Pt2Te3Se in C2/m, No. 12 / r2SCAN+rVV10 / real part of the dielectric function at 633 nm -0.05 / imaginary part of the dielectric function at 633 nm 28
Sr2Ga3Si in P-6m2, No. 187 / r2SCAN meta-GGA / real part of the dielectric function at 633 nm 7.3 / imaginary part of the dielectric function at 633 nm 8.7
PdPt3 in I4/mmm / r2SCAN meta-GGA / real part of the dielectric function at 633 nm -24 / imaginary part of the dielectric function at 633 nm 24
DyAuGe in P63mc, No. 186 / r2SCAN meta-GGA / real part of the dielectric function at 633 nm 24 / imaginary part of the dielectric function at 633 nm 35
Y2Ir5AlB2 in P4/mbm / r2SCAN meta-GGA / real part of the dielectric function at 633 nm 11 / imaginary part of the dielectric function at 633 nm 21
Y3Cu2Al7 in R-3m, No. 166 / r2SCAN meta-GGA / real part of the dielectric function at 633 nm 1.7 / imaginary part of the dielectric function at 633 nm 30
V2FeNi in P4/mmm, No. 123 / r2SCAN meta-GGA / real part of the dielectric function at 633 nm 1.8 / imaginary part of the dielectric function at 633 nm 24
CaScCo4 in F-43m / r2SCAN meta-GGA / real part of the dielectric function at 633 nm -8.5 / imaginary part of the dielectric function at 633 nm 25
Ca5Mg2 in R-3m / r2SCAN meta-GGA / real part of the dielectric function at 633 nm -8.5 / imaginary part of the dielectric function at 633 nm 4.8
SrZnSi in C2/m, No. 12 / r2SCAN meta-GGA / real part of the dielectric function at 633 nm 10 / imaginary part of the dielectric function at 633 nm 22
Y3Mg4Cu4 in Immm, No. 71 / r2SCAN meta-GGA / real part of the dielectric function at 633 nm -9.5 / imaginary part of the dielectric function at 633 nm 16
Sr2Y2Bi2P in I4/mmm, No. 139 / r2SCAN+rVV10 / real part of the dielectric function at 633 nm 9.8 / imaginary part of the dielectric function at 633 nm 8.1
Y8Pt3PTe4 in R-3m, No. 166 / r2SCAN+rVV10 / real part of the dielectric function at 633 nm 5.5 / imaginary part of the dielectric function at 633 nm 3.0
Ni2PdPt in Cmmm / r2SCAN meta-GGA / real part of the dielectric function at 633 nm -14 / imaginary part of the dielectric function at 633 nm 21
ScZrN in P-6m2, No. 187 / r2SCAN meta-GGA / real part of the dielectric function at 633 nm 2.8 / imaginary part of the dielectric function at 633 nm 18
TiTaRhAu in P4mm, No. 99 / r2SCAN meta-GGA / real part of the dielectric function at 633 nm 6.1 / imaginary part of the dielectric function at 633 nm 21
LaY2Sb3 in P-3m1 / r2SCAN+rVV10 / real part of the dielectric function at 633 nm 8.8 / imaginary part of the dielectric function at 633 nm 12
MgPdAl in Pnma, No. 62 / r2SCAN meta-GGA / real part of the dielectric function at 633 nm -14 / imaginary part of the dielectric function at 633 nm 15
Ti12Nb6Ir in R-3 / r2SCAN meta-GGA / real part of the dielectric function at 633 nm -6.0 / imaginary part of the dielectric function at 633 nm 31
BaPtSb in I41md, No. 109 / r2SCAN+rVV10 / real part of the dielectric function at 633 nm -3.1 / imaginary part of the dielectric function at 633 nm 8.3
Zr3PdC in Cmcm, No. 63 / r2SCAN meta-GGA / real part of the dielectric function at 633 nm -2.5 / imaginary part of the dielectric function at 633 nm 19
CaY4Pd5 in P4/mmm / r2SCAN meta-GGA / real part of the dielectric function at 633 nm -7.7 / imaginary part of the dielectric function at 633 nm 8.8
La4PdAu3 in Pmm2, No. 25 / r2SCAN meta-GGA / real part of the dielectric function at 633 nm -6.7 / imaginary part of the dielectric function at 633 nm 12
NbPdPt in Imm2, No. 44 / r2SCAN meta-GGA / real part of the dielectric function at 633 nm 5.4 / imaginary part of the dielectric function at 633 nm 23
ZrTiCSe in P63mc, No. 186 / r2SCAN meta-GGA / real part of the dielectric function at 633 nm 0.90 / imaginary part of the dielectric function at 633 nm 10
Ti2TaZn in P4/mmm, No. 123 / r2SCAN meta-GGA / real part of the dielectric function at 633 nm 0.94 / imaginary part of the dielectric function at 633 nm 19
Pt6Zn5Si in Immm, No. 71 / r2SCAN meta-GGA / real part of the dielectric function at 633 nm -5.8 / imaginary part of the dielectric function at 633 nm 12
Mg4Pd2InGa in P-6m2, No. 187 / r2SCAN meta-GGA / real part of the dielectric function at 633 nm -5.2 / imaginary part of the dielectric function at 633 nm 21
PaRu3H in Pm-3m, No. 221 / r2SCAN meta-GGA / real part of the dielectric function at 633 nm -2.8 / imaginary part of the dielectric function at 633 nm 21
Hf2As2TeS in Imm2, No. 44 / r2SCAN meta-GGA / real part of the dielectric function at 633 nm 5.1 / imaginary part of the dielectric function at 633 nm 13
Ti2AgC in R-3m, No. 166 / r2SCAN meta-GGA / real part of the dielectric function at 633 nm -1.7 / imaginary part of the dielectric function at 633 nm 8.4
Y6Rh5Au in Cmmm, No. 65 / r2SCAN meta-GGA / real part of the dielectric function at 633 nm -5.1 / imaginary part of the dielectric function at 633 nm 9.2